Simulation summary

Calculations on Ta-site Ru in amorphous Ta50N32O18 (mean across local environments, one per site) with r²SCAN (remark: not checked against measurements; a learned potential made the glass; the electronic state varies in some hops; sites were chosen for an easy hop of the host's atom) yield a ΔE‡ for the hop into a neighboring Ta vacancy of 1.80 eV.